Calculated properties

At the r2SCAN level, ZnCr₅N₄ (Cmcm) shows a highest magnetic moment on any atom of 2.36 Bohr magnetons, a μ0M of 0.00 T, a magnitude of the spin polarisation P at the Fermi energy of 0.00 % and a FM stabilisation energy against the most favourable competing order of -228 meV per magnetic atom.
At the r2SCAN level, YPO4 (I41/a) shows a crystal density of 4.70 g/cm³, a formation energy ΔEcp relative to the most competing phases of 67 meV per atom and a crystal binding energy relative to isolated atoms of 6.38 eV per atom. As measured, YPO4 (xenotime (zircon type), I41/amd) has a density of 4.307 g/cm³ (299 K, X-ray density, X-ray diffraction).
At the r2SCAN level, Ba₃Ir₂O₉ (P6₃/mmc) (remark: the magnetic order is undecided) shows a highest magnetic moment on any atom of 0.95 Bohr magnetons and a μ0M of 0.00 T.
According to G0W0@r2SCAN (with r2SCAN's spin-orbit coupling added), wurtz-stannite Ag₂CdSiS₄ has a calculated smallest direct gap from G0W0 with spin-orbit coupling of 2.39 eV and a calculated Eg,dir − Eg (G0W0+SOC) of 0.00 eV.
According to r2SCAN, HfAl₃Si (Cmcm) has a crystal density of 5.75 g/cm³, a formation energy ΔEcp relative to the most competing phases of 104 meV per atom, a crystal binding energy relative to isolated atoms of 4.61 eV per atom and a density of states at the Fermi level of 0.46 per eV per atom.
At the r2SCAN+U level, Mn₂OF₂ (C2/c) shows a net magnetic moment μ of 0.00 μB/atom.
At the r2SCAN level, WMo₂N₃ (C2/m) shows a net magnetic moment μ of 0.00 μB/atom.
According to r2SCAN, Be₄SiN₄ (P4̄3m) has a ΔEf of -1.17 eV per atom.
According to r2SCAN, Zn₃In₂O₄ (P3̄m1) (spin polarization neglected) has a volume per atom of 14.6 A^3/atom.
At the r2SCAN+U+rVV10 level, MgO (Fm-3m) (no spin) shows a crystal density of 3.62 g/cm³. Measurements on MgO (periclase, Fm-3m) find a density of 3.58 g/cm³ (298 K).
At the r2SCAN level, the (101̄1) face of Ti₂WB₂C₂ (P6̄m2) shows a surface formation energy of 2.78 J/m^2.
At the r2SCAN+U level, ZnNi₂GeO₅ (C2/c) shows a net magnetic moment μ of 0.00 μB/atom.
At the r2SCAN level, MgGa₂GeN₄ (Cmc2₁) shows a volume per atom of 11.5 A^3/atom.
According to HSE06, BiInO₃ (R3c) has a calculated VBM–CBM gap of 4.26 eV.
At the r2SCAN+rVV10 level, BiCd₂Mn₂InTe₄ (Imm2) shows an energy gain ΔE of the spin-spiral (SS) state vs. the lowest collinear state of 4.1 meV per magnetic atom, a twist rate of the spin spiral of 228 ° per nm, a pitch length of the magnetic spiral of 16 Å and a deviation from collinearity of the nearest mutually rotated spins in the spin spiral of 52 deg.
According to r2SCAN, Y₂VMnC₃ (C2/m) has a crystal density of 5.45 g/cm³, a crystal binding energy relative to isolated atoms of 6.00 eV per atom and a density of states at the Fermi level of 0.378 per eV per atom.
According to r2SCAN, Sr3NiPt5 (Imma) (no spin) has a volume per atom of 23.0 A^3/atom.
According to r2SCAN+rVV10, ZrVTe₄ (P2₁/m) has a crystal density of 6.39 g/cm³, a formation energy ΔEcp relative to the most competing phases of 64 meV per atom, a crystal binding energy relative to isolated atoms of 4.23 eV per atom and a density of states at the Fermi level of 0.41 per eV per atom.
According to r2SCAN, the (1 1 0) face of Cs₄SiTe₄ (P4̄3n) has a surface formation energy of 0.31 J/m^2.
According to r2SCAN+rVV10, the (120) surface of CsAgMoS4 (P4/n) has a surface formation energy of 0.26 J/m^2.
According to PBEsol+DMFT at 600 K, MgV₂S₃ (P6₃/mmc) has a magnetic-ion contribution to the states at the poorer edge of the DMFT gap (0 if there is no gap or a wide band sets it) of 82 %.
At the r2SCAN level, Co₂Ni (Cmcm) shows a B0 of 227 GPa.
At the r2SCAN level, the (1 2 3) face of Co₅Ga₆ (Immm) shows a surface formation energy of 1.54 J/m^2.
According to r2SCAN, CeY2H6 (I4/mmm) has a volume per atom of 12.6 A^3/atom.
According to r2SCAN, La6O8(O2) (C2/m) has a volume per atom of 15.9 A^3/atom.
According to r2SCAN+U+rVV10, MoOBr₂ (C2/c) has a volume per atom of 25.9 A^3/atom.
At the r2SCAN level, Nb₂HgZn₂Al₂Si₂ (Cmcm) shows a crystal density of 7.04 g/cm³, a formation energy ΔEcp relative to the most competing phases of 88 meV per atom, a crystal binding energy relative to isolated atoms of 3.91 eV per atom and a density of states at the Fermi level of 0.29 per eV per atom.
According to r2SCAN, RhHfO₂(BO₃) (P2₁/c) has a crystal density of 7.81 g/cm³, a formation energy ΔEcp relative to the most competing phases of 87 meV per atom and a crystal binding energy relative to isolated atoms of 6.46 eV per atom.
At the r2SCAN level, PrScSiO₅ (C2/c) (remark: 4f moments left out) shows a net magnetic moment μ of 0.00 μB/atom.
According to r2SCAN+U, NaVSO₃F₄ (P2₁/m) has a crystal density of 2.54 g/cm³ and a formation energy ΔEcp relative to the most competing phases of 37 meV per atom.
At the r2SCAN+rVV10 level, AlTaWO₇ (P6₃mc) shows a ΔEf of -2.75 eV per atom.
At the r2SCAN level, MnInAl₂ (I4/mmm) shows a crystal density of 5.46 g/cm³, a formation energy ΔEcp relative to the most competing phases of 194 meV per atom, a crystal binding energy relative to isolated atoms of 3.21 eV per atom and a density of states at the Fermi level of 0.38 per eV per atom.